Calculated properties

Task: estimate the r²SCAN result for germanium disulfide in I-42d ((110)-plane biaxial strain: +2.4%, cell clamped out of plane) (remark: without LO-TO splitting).
Answer: maximum zone-center phonon frequency (no LO-TO splitting) 393 cm⁻¹